First-principles data

Calculations on I substituting for S (next to 2 Sn and 1 Zr) in ZrSn3S4Se4 [C2/m] (1 in 8) with r2SCAN yield an energy of substitution of 0.15 eV.
Calculations on Pb substituting for Ga (5-fold site) in PuGa6 [P4/nbm] (1 in 24) with HSE06 (remark: not the ground state; doubtful: it includes the strain energy of another functional's geometry) yield an energy of substitution of 0.71 eV.
With r2SCAN+rVV10, we obtain for Pt substituting for Cu ($\mathrm{Pt_{Cu}}$) in delafossite ScCuO$_{2}$ [#166] (1 in 7) (remark: doubtful: it includes the strain energy of another functional's geometry) an energy of substitution of 1.33 eV.
With r2SCAN+rVV10, we obtain for Fe substituting for Ru in Ti2TaRu4Al [P4/mmm] (1 in 16) an energy of substitution of 1.30 eV.
With HSE06, we obtain for Ag substituting for Rh ($\mathrm{Ag_{Rh}}$) in trigonal RhCu$_{2}$ [#164] (1 in 9) an energy of substitution of 0.37 eV.
Calculations on Hf substituting for Sc ($\mathrm{Hf_{Sc}}$) (next to 4 Cu, 7 Ga and 4 Sc) in orthorhombic Sc$_{3}$Cu$_{2}$Ga$_{3}$ [#63] (1 in 18) with HSE06 yield an energy of substitution of 0.38 eV.
With PET-OMat-S (machine-learned potential), we obtain for Pb substituting for Al ($\mathrm{Pb_{Al}}$) in rhombohedral KAg$_{2}$AlF$_{6}$ [#148] (1 in 4) an energy of substitution of 6.13 eV.
With HSE06, we obtain for Si substituting for Ge ($\mathrm{Si_{Ge}}$) (4-fold site) in orthorhombic La$_{2}$Zn$_{4}$SnGe$_{3}$ [#21] (1 in 9) (remark: doubtful: it includes the strain energy of another functional's geometry) an energy of substitution of 0.31 eV.
With r2SCAN+rVV10, we obtain for Ge substituting for Ni (next to 8 Fe and 4 Mn) in Mn3Fe6PdNi2 [P4mm] (1 in 8) (remark: doubtful: it includes the strain energy of another functional's geometry) an energy of substitution of -0.60 eV.
Calculations on Pb substituting for In ($\mathrm{Pb_{In}}$) in cubic LiZrPdIn [#216] (1 in 8) with PET-OMat-S+D3(BJ) (machine-learned potential) yield an energy of substitution of 0.57 eV.
Calculations on W substituting for Ir ($\mathrm{W_{Ir}}$) in Cu3Au-type TiIr$_{3}$ (1 in 24) with r2SCAN yield an energy of substitution of 1.10 eV.
Calculations on Si substituting for C ($\mathrm{Si_{C}}$) in hexagonal Sc$_{4}$C$_{2}$SSe [#187] (1 in 8) with r2SCAN yield an energy of substitution of 1.85 eV.
With LDA, we obtain for Bi substituting for As ($\mathrm{Bi_{As}}$) (6-fold site) in orthorhombic Zn$_{4}$As$_{2}$Se [#63] (1 in 8) (remark: doubtful: it includes the strain energy of another functional's geometry) an energy of substitution of 0.99 eV.
With r2SCAN, we obtain for As substituting for Te ($\mathrm{As_{Te}}$) in tetragonal Mg$_{2}$SiTe$_{4}$ [#121] (1 in 20) an energy of substitution of 1.24 eV.
Calculations on As substituting for S ($\mathrm{As_{S}}$) in trigonal Hf$_{2}$TiSSe$_{5}$ [#156] (1 in 4) with r2SCAN+D3(BJ)-ATM+SOC (remark: doubtful: it includes the strain energy of another functional's geometry) yield an energy of substitution of 2.74 eV.
Calculations on Mn substituting for Ru ($\mathrm{Mn_{Ru}}$) in hexagonal Ru$_{3}$Rh [#194] (1 in 18) with HSE06 yield an energy of substitution of -0.32 eV.